First-principles data

Task: estimate the transition-state theory on ωB97M-V//r²SCAN+rVV10 result for (1,3-cyclohexadiene)(p-cymene)ruthenium adsorbed on a-HfO2 with an OH site density of 6.7 sites/nm² (cell footprint 1.19 nm²) (remark: not checked against measurements; one patch of a glass that a learned potential made).
Answer: Arrhenius activation energy of molecular desorption (250 °C) 1.51 eV, log10 of the rate constant of molecular desorption in s⁻¹ (150 °C) 0.6, log10 of the rate constant of molecular desorption in s⁻¹ (250 °C) 4.0, log10 of the rate constant of molecular desorption in s⁻¹ (350 °C) 6.4 and log10 of the rate constant of molecular desorption in s⁻¹ (450 °C) 8.0

Task: estimate the RPBE ΔSCF on r²SCAN+rVV10 geometries result for a C atom (in C2H3O; bonded to O and C, and to O of the surface) of reacted acetic acid (split into C2H3O (on Ir and O) and OH (on Ir)) on (2×2)-O_fcc/Ir(111) at θ_O = 0.25 (surface coverage 0.98 nm⁻²) (remark: other products may be lower).
Answer: core-level C 1s binding energy (from the Fermi level, calibrated to one measured line) 286.88 eV

Task: estimate the scalar-relativistic Hartree-Fock result for an isolated pair of neutral He and Ne atoms (lowest electronic state found, classical scattering by the repulsive part of the potential, by centre-of-mass energy) (remark: the same calculation in r2SCAN missed its lab check on noble gases' repulsion below 80 eV).
Answer: momentum-transfer cross section (at 100 eV) 0.811 Å², momentum-transfer cross section (at 300 eV) 0.311 Å², momentum-transfer cross section (at 1000 eV) 0.101 Å² and momentum-transfer cross section (at 3000 eV) 0.0279 Å²

Task: estimate the r²SCAN+rVV10 result for the reaction Si2H5* + H* → SiH2* + SiH4(g) (elimination from an adsorbed fragment; the group's SiH3 leaves with the other site's H) at two neighbouring atoms of a step's edge (Si-Si2H5 and Si-H) on Si(001)-(2×1):H surface with SB steps of the nonrebonded type, bare only at the reaction site (cell cross-section 4.73 nm² parallel to the surface) (remark: not checked against measurements; includes a rearrangement after desorption).
Answer: desorption energy of the gaseous product -1.27 eV

Task: estimate the r2SCAN result for an O atom (bonded to 3 Ga; 3.68 Å from the defect) at interstitial H (charge +1; as a hydroxyl; nearest metals Ga at 2.4 Å, Ga at 2.5 Å, In at 2.6 Å, In at 2.9 Å and In at 3.1 Å) in indium gallium oxide (amorphous, 1 In per 2 Ga) (remark: such values missed their lab check; a learned potential made the glass).
Answer: quadrupole coupling C_Q of ¹⁷O 5.42 MHz and field-gradient asymmetry η 0.84

Q: What does rev-vdW-DF2 + harmonic transition-state theory give for H diffusion toward the bulk at the Cu(111) surface (the most weakly bound atom of an adsorbed layer of 9.9 H atoms/nm² (5 per cell), with the others left on the surface, from its most stable site on the surface to that up to 2.15 Å deep, no tunneling) (remark: not checked against measurements; the saddle leads to a state with another adatom moved)?
A: The log10 of the rate constant in s⁻¹ (200 °C) is 4.3, the log10 of the rate constant in s⁻¹ (300 °C) is 5.8 and the log10 of the rate constant in s⁻¹ (400 °C) is 6.9.

Q: What does r²SCAN + spin-orbit coupling give for D022 Al3Hf [I4/mmm] (D022 structure) (remark: not checked against measurements)?
A: The product ρλ of resistivity and mean free path (constant mean free path, along a) is 15.0 ×10⁻¹⁶ Ω m², the product ρλ of resistivity and mean free path (constant mean free path, along c) is 16.1 ×10⁻¹⁶ Ω m² and the product ρλ of resistivity and mean free path (constant mean free path, averaged over directions) is 15.4 ×10⁻¹⁶ Ω m².

Q: What does LAK + Boltzmann transport with a constant mean free path give for S-phase Al2CuMg (after r2SCAN structural relaxation, unit cell with a < c < b) (remark: the same calculation in r2SCAN missed its lab check)?
A: The ordinary weak-field Hall coefficient at 295 K (negative if electron-like) (field along a) is 2.85 ×10⁻¹⁰ m³/C, the ordinary weak-field Hall coefficient at 295 K (negative if electron-like) (field along b) is 3.59 ×10⁻¹⁰ m³/C, the ordinary weak-field Hall coefficient at 295 K (negative if electron-like) (field along c) is 2.75 ×10⁻¹⁰ m³/C and the ordinary weak-field Hall coefficient at 295 K (negative if electron-like) (averaged over directions) is 3.06 ×10⁻¹⁰ m³/C.